Calculated properties

TbPt2Cu3 [No. 191], wavelength: 1240, thickness: 200 / r²SCAN, from the optical spectrum / free-carrier plasma energy: 4.61 eV
LiSr3Tl [Cmcm] / r²SCAN, from the optical spectrum / free-carrier plasma energy: 2.37 eV
Pt$_5$TlP [P4/mmm, #123] / r²SCAN, from the optical spectrum / free-carrier plasma energy: 3.54 eV
Ti$_6$SnSb [Pm$\bar{3}$, #200] / r²SCAN, from the optical spectrum / free-carrier plasma energy: 2.75 eV